Computed values

formula & symmetry & system & method & remark & electron affinity χ [eV] & experiment \\
\hline
CoI$_{3}$ & C2/m & 2D sheet, number of layers: 3 & MGGAC & - & 4.8 & - \\
KRhF$_{6}$ & - & thin film exposing the (11-20) face, thickness ~8 Å, Cl replacing the outermost F atoms & r²SCAN & - & 6.8 & - \\
GdPdSb & - & thin film exposing the (10-10) face, thickness ~8 Å, Ni replacing the outermost Pd atoms & HSE06 & doubtful & 4.2 & - \\
CsRbPb$_{2}$Bi$_{2}$ & Imm2 & (010) surface, t$_{film}$ = 14.0 Å & r²SCAN & - & 2.9 & - \\
BaCaZnAs$_{2}$ & Cmc2$_{1}$ & (010) surface, t$_{film}$ = 8.5 Å & PBEsol & - & 1.9 & - \\
Pt$_{2}$S$_{3}$Se & - & neutral sulfur on the selenium site in a sheet, 36 atoms/cell & PBEsol & doubtful & 4.5 & - \\
SnTaNbO$_{6}$ & Cm & (010) surface, t$_{film}$ = 7.7 Å & HSE06 & - & 3.0 & - \\
perovskite LuGaO$_{3}$ & Pnma & (100) surface, t$_{film}$ = 11.0 Å & HISS & - & 2.9 & - \\
CaPb$_{4}$S$_{5}$ & Immm & (100) surface, t$_{film}$ = 8.3 Å & LAK & - & 2.6 & - \\
Rb$_{4}$KF$_{5}$ & I4/mmm & (100) surface, t$_{film}$ = 5.9 Å & HSE06 & - & 0.8 & - \\
zinc blende AlAs & F-43m & (110) surface, t$_{film}$ = 12.1 Å & TPSS & - & 4.3 & AlAs (zincblende, F-43m): electron affinity = 3.5 eV (298 K) \\
Li$_{4}$SrAs$_{2}$ & R-3m & (11-20) surface, t$_{film}$ = 8.7 Å & HSE06 & - & 2.4 & - \\
HfPt$_{4}$S$_{4}$Se$_{6}$ & C2/m & 2D sheet, number of layers: 2 & r²SCAN & - & 4.8 & - \\
MgCd$_{3}$SSe$_{3}$ & Cm & (010) surface, t$_{film}$ = 8.5 Å & HSEsol & - & 3.9 & - \\
LaCuS$_{2}$ & Pnma & (100) surface, t$_{film}$ = 7.2 Å & r²SCAN & - & 2.9 & - \\
KEuPdO$_{3}$ & C2/m & (100) surface, t$_{film}$ = 18.9 Å & HISS & - & 1.5 & - \\
PtSe$_{2}$ & - & 2D sheet & LDA & - & 4.7 & - \\
Mg$_{2}$Cd$_{3}$S$_{3}$Te$_{2}$ & R3m & (11-20) surface, t$_{film}$ = 6.4 Å & SCAN+rVV10 & - & 3.7 & - \\
SrCo$_{4}$Ge$_{6}$ & - & thin film exposing the (001) face, with a thickness of about 8 Å, orientation given in the ordered crystal's own axes & MGGAC & - & 4.6 & - \\
Y2PtTe & R-3m & (11-20) surface, 4.1 Å film & r²SCAN & - & 3.4 & - \\
SrMgH$_{4}$ & Cmc2$_{1}$ & (010) surface, t$_{film}$ = 19.9 Å & sX-LDA & - & 2.1 & - \\
AcZnAsO & P4/nmm & (100) surface, t$_{film}$ = 8.3 Å & HSE06 & - & 2.2 & - \\
TiCl$_{3}$ & C2/c & 2D sheet, number of layers: 2 & r²SCAN & - & 5.2 & - \\
InGa$_{5}$Te$_{3}$Se$_{3}$ & Cm & 2D sheet, number of layers: 2 & MS-PBEl & doubtful & 3.5 & - \\